Simulation summary

Within ωB97X-D3(BJ), gaseous RuCl(CO)3 (name: tricarbonylchlororuthenium) is found to have a Hirshfeld spin population per carbonyl ligand (minimum value) of 0.00 and a highest Hirshfeld spin population on one carbonyl ligand of 0.01. Within ωB97X-D3(BJ), gaseous MoBr2(CO)2⁺ (doublet, cation of: dibromodicarbonylmolybdenum) is found to have a Hirshfeld spin population per carbonyl ligand (minimum value) of 0.02 and a highest Hirshfeld spin population on one carbonyl ligand of 0.05. Within ωB97X-D3(BJ), gaseous IrF(CO)2⁻ (doublet, anion of: dicarbonylfluoroiridium) is found to have a Hirshfeld spin population per carbonyl ligand (minimum value) of 0.19 and a highest Hirshfeld spin population on one carbonyl ligand of 0.20. gaseous Mo(C2H4)(CO)3⁺ (doublet, cation of: tricarbonyl(ethylene)molybdenum) was studied in ωB97X-D3(BJ), where its Hirshfeld spin population per carbonyl ligand (minimum value) equals 0.05 and its highest Hirshfeld spin population on one carbonyl ligand equals 0.11.